Computed values

Calculations on the (CH3)3CN adlayer on the Si-terminated (10-11) surface of hexagonal MoSi2 (A = 1.78 nm²) with optB88-vdW//rev-vdW-DF2 (remark: not checked against measurements) yield a mean formation energy per adsorbate at 3.9 per nm², referenced to CH4(g), NH3(g) and H2(g) of 2.12 eV.